Calculated properties

With PW91+SOC, we obtain for B2 RuHf(110) surface (thickness t = 9.1 Å) a density of states within about 0.2 eV of the Fermi energy of 0.615 states/eV per atom.

With r2SCAN, we obtain for Ta<sub>2</sub>InScO<sub>8</sub> [P2] a formation enthalpy of -3.08 eV/atom.

With r2SCAN, we obtain for Zr<sub>3</sub>SiO<sub>8</sub> [P-43m] a volume of 10.6 Å3/atom.

Calculations on a sheet of FeS [P4/nmm] (3 layers) with PBE+D3(BJ) (remark: doubtful) yield an energy of cleavage of 0.54 J m-2.

Calculations on Te substituting for As in zinc-blende GaAs [F-43m] (1 in 16) with r2SCAN (remark: doubtful: it includes the strain energy of another functional's geometry) yield a ΔE<sub>sub</sub> of 1.29 eV.

Calculations on gallium at the zinc position (site 1 of 3) in AlInZn<sub>3</sub>O<sub>6</sub> [R3m] (1 of 12 replaced) with MACE-MPA-0 (machine-learned potential) yield a ΔE<sub>sub</sub> of -0.57 eV.

Calculations on Zr2CSn MAX phase [P63/mmc] with PBEsol yield a formation enthalpy of -0.89 eV/atom.

Calculations on Mo<sub>2</sub>Ti<sub>2</sub>CN<sub>3</sub>(100) surface [Imm2] (thickness t = 7.2 Å) with LDA yield a density of states within about 0.2 eV of the Fermi energy of 0.522 states/eV per atom.

Calculations on L12 Co<sub>3</sub>Ta(111) surface (thickness t = 4.1 Å) with LDA (VWN) (remark: doubtful: it includes the strain energy of another functional's geometry) yield a γ<sub>surf</sub> of 3.14 J m-2.

With AM05, we obtain for a neutral native zinc interstitial in ZnMgSc<sub>4</sub>S<sub>8</sub> [F-43m] (28 atoms per supercell, pure elements as reference) (remark: doubtful: it includes the strain energy of another functional's geometry) a defect formation enthalpy ΔH<sub>f</sub> of 1.14 eV.

With PBEsol, we obtain for a sheet of FeGa2S4 a work function Φ of 4.25 eV.

Calculations on selenium at the bromine position (site 1 of 2) in Li<sub>3</sub>Cl<sub>2</sub>Br [P3m1] (25% Se doping) with PBEsol (remark: doubtful: the moment doesn't fit the electron count, so bands are partly filled on this k-mesh) yield a calculated largest gap near E<sub>F</sub> of 2.788 eV and a calculated HOMO-LUMO energy gap ΔE<sub>HL</sub> of 0.000 eV.

With rev-vdW-DF2, we obtain for an atomically thin sheet of ordered W<sub>0.5</sub>Mo<sub>0.5</sub>Se<sub>2</sub> [C2/m] (3 ML) an ionisation energy of 5.11 eV.

Calculations on a sheet of In3GaSe4 [Pm] (1 layer) with PBE+D3(BJ) yield an electron effective mass of 0.18 m_e.

With PET-OMat-S (machine-learned potential), we obtain for ZnMn(110) surface [Pm-3m] (thickness t = 8.5 Å) (remark: not the ground state) a γ<sub>surf</sub> of 1.39 J m-2.

Calculations on CsRbY2Cd2N4 [P222] with PBEsol yield a volume of 24.6 Å3/atom.

With HSE06@PBE, we obtain for monoclinic NaOH(010) surface [P2<sub>1</sub>/m] (thickness t = 6.7 Å) a calculated bandgap of 4.29 eV.

Calculations on SiGeP2Br2 [C2] with rev-vdW-DF2 yield a volume of 28.3 Å3/atom.

With PBEsol, we obtain for Al<sub>3</sub>In<sub>3</sub>P<sub>4</sub>As<sub>2</sub> [Cm] an average distance between P and its 4 nearest neighbours of 2.472 Å.

Calculations on BeAlGaO4 [P21/m] with MACE-MPA-0 (machine-learned potential) yield a G<sub>H</sub> of 59.16 GPa, a polycrystalline Young's modulus (Hill) of 156.4 GPa, a highest phonon frequency at q = 0 for the cell used in the calculation of 834.5 cm^-1, an excess enthalpy over a mechanical mixture of P21/m BeGa<sub>2</sub>O<sub>4</sub> and P21/m BeAl<sub>2</sub>O<sub>4</sub> of 7.745 meV atom⁻¹, a polycrystalline Poisson's ratio ν (Hill average) of 0.322 and a polycrystalline longitudinal sound velocity of 7.890 km/s.

Calculations on TiGeSb(100) surface [P4/nmm] (thickness t = 3.7 Å) with LDA (remark: doubtful: it includes the strain energy of another functional's geometry) yield a γ<sub>surf</sub> of 1.41 J m-2.

Calculations on ZrZnO<sub>3</sub>(11-20) surface [R3c] (thickness t = 5.3 Å) with revPBE yield a calculated bandgap of 3.28 eV.

Calculations on ScAlB2N4 [P3m1] with PBE yield an electron effective mass of 1.17 m_e.

Calculations on KSbSe<sub>2</sub>(001) surface [P2/c] (thickness t = 18.8 Å) with SCAN yield an electron affinity (EA) of 3.88 eV.